Computed values

compound & space group & method & m$_{h}$* (harmonic average over directions) [m₀] \\
\hline
SiSbAsO$_{7}$ & P6$_{3}$ & GGA-PBEsol & 2.516 \\